Calculated properties

crystal; symmetry; theory; result
Sc4Pd3Ag; P4/mmm, tetragonal; r2SCAN; "average QTAIM atomic volume of Sc 11.2 Å³; average QTAIM atomic volume of Pd 25.3 Å³; average QTAIM atomic volume of Ag 26.3 Å³"
MgCN2; Pnma, orthorhombic; r2SCAN; "average QTAIM atomic volume of Mg 5.0 Å³; average QTAIM atomic volume of C 5.5 Å³; average QTAIM atomic volume of N 15.9 Å³"
Al2Se3; P21/c, monoclinic; r2SCAN+rVV10; "average QTAIM atomic volume of Al 6.2 Å³; average QTAIM atomic volume of Se 39.4 Å³"
LaYCo2Ga2; P-3m1, trigonal; r2SCAN; "average QTAIM atomic volume of La 23.2 Å³; average QTAIM atomic volume of Y 15.4 Å³; average QTAIM atomic volume of Co 19.8 Å³; average QTAIM atomic volume of Ga 21.8 Å³"
Zn2BrCl3; Pmm2, orthorhombic; r2SCAN+rVV10; "average QTAIM atomic volume of Zn 12.7 Å³; average QTAIM atomic volume of Br 33.9 Å³; average QTAIM atomic volume of Cl 29.5 Å³"
Sc2MgH2; I4/mmm, tetragonal; r2SCAN; "average QTAIM atomic volume of Sc 13.9 Å³; average QTAIM atomic volume of Mg 27.3 Å³; average QTAIM atomic volume of H 9.0 Å³"
Ba3BiP; Pnma; r2SCAN+rVV10; "average QTAIM atomic volume of Ba 33.9 Å³; average QTAIM atomic volume of Bi 70.5 Å³; average QTAIM atomic volume of P 43.7 Å³"
NbNiRuIr; Pmmm; r2SCAN; "average QTAIM atomic volume of Nb 11.6 Å³; average QTAIM atomic volume of Ni 11.2 Å³; average QTAIM atomic volume of Ru 15.0 Å³; average QTAIM atomic volume of Ir 17.6 Å³"
Ag2CdSiSe2S2; Fmm2, orthorhombic; r2SCAN; "average QTAIM atomic volume of Ag 22.8 Å³; average QTAIM atomic volume of Cd 21.4 Å³; average QTAIM atomic volume of Si 7.3 Å³; average QTAIM atomic volume of Se 31.2 Å³; average QTAIM atomic volume of S 27.3 Å³"
YPd2Cu3; P6/mmm, hexagonal; r2SCAN; "average QTAIM atomic volume of Y 15.3 Å³; average QTAIM atomic volume of Pd 18.0 Å³; average QTAIM atomic volume of Cu 14.4 Å³"
Rb3KMo2O8; P-3m1, trigonal; r2SCAN; "average QTAIM atomic volume of Rb 27.3 Å³; average QTAIM atomic volume of K 18.5 Å³; average QTAIM atomic volume of Mo 11.2 Å³; average QTAIM atomic volume of O 19.7 Å³"
FeCo2; P4/mmm, tetragonal; r2SCAN; "average QTAIM atomic volume of Fe 10.8 Å³; average QTAIM atomic volume of Co 11.5 Å³"
NiRhZnGa; Pmmm, orthorhombic; r2SCAN; "average QTAIM atomic volume of Ni 12.2 Å³; average QTAIM atomic volume of Rh 16.2 Å³; average QTAIM atomic volume of Zn 10.7 Å³; average QTAIM atomic volume of Ga 11.5 Å³"
BaSr2Au4; Immm, orthorhombic; r2SCAN; "average QTAIM atomic volume of Ba 27.2 Å³; average QTAIM atomic volume of Sr 20.6 Å³; average QTAIM atomic volume of Au 33.9 Å³"
Ti4Pt2Ga5; P2/m; r2SCAN; "average QTAIM atomic volume of Ti 10.9 Å³; average QTAIM atomic volume of Pt 20.5 Å³; average QTAIM atomic volume of Ga 17.8 Å³"
Rb2CdZnP2; P-6m2, hexagonal; r2SCAN+rVV10; "average QTAIM atomic volume of Rb 28.2 Å³; average QTAIM atomic volume of Cd 24.0 Å³; average QTAIM atomic volume of Zn 19.8 Å³; average QTAIM atomic volume of P 33.1 Å³"
BaLa2Te3; P-3m1, trigonal; r2SCAN+rVV10; "average QTAIM atomic volume of Ba 29.0 Å³; average QTAIM atomic volume of La 25.1 Å³; average QTAIM atomic volume of Te 46.3 Å³"
GdI3; C2/m, monoclinic; r2SCAN+rVV10; "average QTAIM atomic volume of Gd 18.1 Å³; average QTAIM atomic volume of I 51.1 Å³"
MoRh2; Pnma, orthorhombic; r2SCAN; "average QTAIM atomic volume of Mo 12.9 Å³; average QTAIM atomic volume of Rh 14.8 Å³"
FeNi6Zn2; P-62m; r2SCAN; "average QTAIM atomic volume of Fe 10.0 Å³; average QTAIM atomic volume of Ni 11.5 Å³; average QTAIM atomic volume of Zn 11.0 Å³"
Mg5AgSn4; P4/mmm; r2SCAN; "average QTAIM atomic volume of Mg 7.6 Å³; average QTAIM atomic volume of Ag 32.9 Å³; average QTAIM atomic volume of Sn 38.3 Å³"
La8CoRh2Ir; P2/m; r2SCAN; "average QTAIM atomic volume of La 31.3 Å³; average QTAIM atomic volume of Co 29.4 Å³; average QTAIM atomic volume of Rh 36.0 Å³; average QTAIM atomic volume of Ir 39.2 Å³"
MnOF; Pm, monoclinic; r2SCAN+U; "average QTAIM atomic volume of Mn 8.0 Å³; average QTAIM atomic volume of O 13.0 Å³; average QTAIM atomic volume of F 12.4 Å³"
TaNb2WTe8; Imm2; r2SCAN+rVV10; "average QTAIM atomic volume of Ta 15.9 Å³; average QTAIM atomic volume of Nb 15.8 Å³; average QTAIM atomic volume of W 17.6 Å³; average QTAIM atomic volume of Te 32.4 Å³"
La2Ag3InGa4; P-4m2, tetragonal; r2SCAN; "average QTAIM atomic volume of La 23.7 Å³; average QTAIM atomic volume of Ag 22.6 Å³; average QTAIM atomic volume of In 23.2 Å³; average QTAIM atomic volume of Ga 19.5 Å³"
LaAgIn2; Cmcm; r2SCAN; "average QTAIM atomic volume of La 24.5 Å³; average QTAIM atomic volume of Ag 24.0 Å³; average QTAIM atomic volume of In 26.1 Å³"
C8H19N3O2SSn2; P-1, triclinic; r2SCAN+rVV10; "average QTAIM atomic volume of N 12.6 Å³; average QTAIM atomic volume of H 7.0 Å³; average QTAIM atomic volume of Sn 14.4 Å³; average QTAIM atomic volume of C 11.1 Å³; average QTAIM atomic volume of O 14.8 Å³; average QTAIM atomic volume of S 34.2 Å³"
K3Ge2I7; I4/mmm, tetragonal; r2SCAN+rVV10; "average QTAIM atomic volume of K 25.8 Å³; average QTAIM atomic volume of Ge 18.2 Å³; average QTAIM atomic volume of I 52.3 Å³"
barite-type RaSO4; -; r2SCAN; "average QTAIM atomic volume of Ra 27.1 Å³; average QTAIM atomic volume of S 3.5 Å³; average QTAIM atomic volume of O 15.6 Å³"
Ti3Te4; P63/m, hexagonal; r2SCAN+rVV10; "average QTAIM atomic volume of Ti 11.6 Å³; average QTAIM atomic volume of Te 35.7 Å³"
Sr3Mg4In2; C2/m, monoclinic; r2SCAN; "average QTAIM atomic volume of Sr 22.8 Å³; average QTAIM atomic volume of Mg 24.0 Å³; average QTAIM atomic volume of In 56.8 Å³"
La3CoGa3; C2/m, monoclinic; r2SCAN; "average QTAIM atomic volume of La 25.6 Å³; average QTAIM atomic volume of Co 17.9 Å³; average QTAIM atomic volume of Ga 25.4 Å³"